First-principles data

When CaY2Zn2 (Cmcm) is calculated with r²SCAN, the L* (CIELAB colour) is 76, the a* is 2, the yellowness (b*) is -2 and the C* is 3.
When potassium terephthalate (C8H4K2O4) (P2_1/c) is calculated with HSE, the calculated E_g^dir is 4.53 eV and the calculated SOC-corrected band gap is 4.53 eV.
When Fe3B7O14 (Cc) is calculated with r²SCAN+U shifted to the HSE06 gap, the n(0) is 1.77, the ε_inf is 3.14, the RI at 589 nm is 1.82, the static electronic birefringence is 0.111, the Δn at 589 nm is 0.141 and the E_onset (direct absorption, α = 1/μm) is 3.09 eV.
When C28H34Cl4Cu2N4O2 (P1) is calculated with r²SCAN+rVV10, the splitting between the top valence band and the next same-spin band is 0.31 eV and the absolute energy difference between the majority- and minority-spin VBMs is 0.03 eV.
We ran r²SCAN on Pt3Sn4 (C2/m) and found that its bulk resistivity times mean free path along the axis where the product is largest is 34.7 ×10⁻¹⁶ Ω m².
We ran r²SCAN on NiPd3Se6 (R3) and found that its volume per atom is 20 A^3/atom.
We ran r²SCAN on double perovskite La2MgPtO6 and found that its density of states effective mass for electrons is 3.7 m_e, its effective density of states in the conduction band at room temperature is 1.8e+20 cm^-3, its gap to the next-higher conduction band is 0.00 eV, its hole mass is 2.5 m_e, its hole density-of-states effective mass is 4.1 m_e and its VB effective density of states at room temperature is 2.1e+20 cm^-3.
When KNpSnBr6 (P-31c) is calculated with r²SCAN+U, the ⟨q_Bader⟩(K) is 0.87 e, the ⟨q_Bader⟩(Np) is 1.99 e, the ⟨q_Bader⟩(Sn) is 1.22 e and the ⟨q_Bader⟩(Br) is -0.68 e.
When NaVBr4 (P-1) is calculated with r²SCAN+U+rVV10, the net spin moment is 0.3 μB/atom.
We ran r²SCAN on Fr2KEuF6 (Fm-3m) and found that its nearest-neighbour bond length d(Eu–F) is 2.22 Å, its nearest-neighbour bond length d(K–F) is 2.57 Å and its nearest-neighbour bond length d(Fr–F) is 3.40 Å.
When BaNi4Sb12 (Im-3) is calculated with r²SCAN, the nearest-neighbour bond length d(Ni–Sb) is 2.61 Å and the nearest-neighbour bond length d(Ba–Sb) is 3.53 Å.
We ran r²SCAN+rVV10 on La2C (R-3m) and found that its imaginary part of the dielectric constant due to interband transitions at 0.5 eV is 51, its imaginary part of the dielectric constant due to interband transitions at 0.75 eV is 23, its imaginary part of the dielectric constant due to interband transitions at 1 eV is 10, its imaginary part of the dielectric constant due to interband transitions at 1.25 eV is 7.6, its imaginary part of the dielectric constant due to interband transitions at 1.5 eV is 7.0 and its imaginary part of the dielectric constant due to interband transitions at 2 eV is 21.